{"compound": "amorphous Ga-Zn oxide (Ga:Zn = 1:1)", "system": "Zn atom (bonded to 4 O at 1.91 to 2.04 Å), defect-free, quenched sample 7", "method": "r2SCAN meta-GGA", "remark": "such values missed their lab check; a learned potential made the glass", "zinc-67 quadrupolar coupling C_Q [MHz]": 20.5, "electric-field-gradient (EFG) asymmetry η": 0.43}
{"compound": "In-Ga-Zn oxide (amorphous, 1:3:6 metal atomic ratio)", "system": "Zn atom (bonded to 5 O; 2.43 Å from the defect) at interstitial H (charge +1; as a hydroxyl; nearest metals Zn at 2.3 Å, Zn at 2.4 Å, Zn at 2.5 Å, Ga at 2.8 Å and Zn at 2.8 Å)", "method": "HSE06 on r2SCAN geometries", "remark": "such values missed their lab check; a learned potential made the glass", "zinc-67 quadrupolar coupling C_Q [MHz]": -21.0}
{"compound": "amorphous Ga-Zn oxide (Ga:Zn = 1:5)", "system": "Zn atom (bonded to 4 O; 3.84 Å from the defect) at an O vacancy (charge 0; the missing O was bonded to 1 Ga and 2 Zn; nearest metals Zn at 1.6 Å, Zn at 1.6 Å, Ga at 2.4 Å, Zn at 2.7 Å and Zn at 2.8 Å)", "method": "LAK on r2SCAN geometries", "remark": "such values missed their lab check; a learned potential made the glass", "zinc-67 quadrupolar coupling C_Q [MHz]": 14.5}
{"compound": "amorphous In-Zn mixed oxide with a molar In-to-Zn ratio of 1:2", "system": "Zn atom (bonded to 4 O; 3.22 Å from the defect) at an O vacancy with two H 4.1 and 4.2 Å away (charge 0; as two H on metals; the missing O was bonded to 4 In; the metals nearest to the vacant site are In at 2.3 Å, In at 2.6 Å, In at 2.6 Å, In at 2.8 Å and Zn at 3.0 Å)", "method": "LAK on r2SCAN geometries", "remark": "such values missed their lab check; a learned potential made the glass", "zinc-67 quadrupolar coupling C_Q [MHz]": 43.2}
{"compound": "amorphous Ga-Zn oxide (Ga:Zn = 1:2)", "system": "Zn atom (bonded to 4 O; 3.61 Å from the defect) at an O vacancy (charge 0; the missing O was bonded to 2 Ga and 1 Zn; nearest metals Zn at 1.5 Å, Ga at 1.9 Å, Ga at 2.4 Å, Ga at 2.9 Å and Zn at 3.2 Å)", "method": "HSE06 on r2SCAN geometries", "remark": "such values missed their lab check; a learned potential made the glass; includes a lasting rearrangement of the glass", "zinc-67 quadrupolar coupling C_Q [MHz]": 23.0}
{"compound": "In-Ga-Zn oxide (amorphous, 5:1:6 metal atomic ratio)", "system": "Zn atom (bonded to 4 O; 3.19 Å from the defect) at interstitial H (charge -1; as H on metal; nearest metals Zn at 1.7 Å, Zn at 1.8 Å, Zn at 2.9 Å, Zn at 2.9 Å and In at 3.1 Å)", "method": "LAK on r2SCAN geometries", "remark": "such values missed their lab check; a learned potential made the glass; usually not the lowest form at this charge", "zinc-67 quadrupolar coupling C_Q [MHz]": 20.0}
{"compound": "amorphous In-Ga-Zn oxide (In:Ga:Zn = 2:1:2)", "system": "Zn atom (neighbours O at 1.90, 1.92 and 1.94 Å; nearest metal Zn at 2.77 Å; 2.52 Å from the defect) at an O vacancy (charge +2; the missing O was bonded to 2 In and 1 Zn; nearest metals In at 2.2 Å, In at 2.3 Å, Zn at 2.5 Å, Zn at 2.9 Å and Ga at 3.5 Å)", "method": "HSE06 on r2SCAN geometries", "remark": "such values missed their lab check; a learned potential made the glass", "zinc-67 quadrupolar coupling C_Q [MHz]": 52.0, "electric-field-gradient (EFG) asymmetry η": 0.14}
{"compound": "amorphous Ga-Zn mixed oxide with a molar Ga-to-Zn ratio of 2:1", "system": "Zn atom (bonded to 4 O; 3.82 Å from the defect) at an O vacancy with one H 2.3 Å away (charge -1; as H on metal; the missing O was bonded to 2 Ga and 1 Zn; the metals nearest to the vacant site are Zn at 1.2 Å, Ga at 1.7 Å, Ga at 2.5 Å, Ga at 3.0 Å and Ga at 3.1 Å)", "method": "HSE06 on r2SCAN geometries", "remark": "such values missed their lab check; a learned potential made the glass; metals trap two of the electrons", "zinc-67 quadrupolar coupling C_Q [MHz]": 17.6}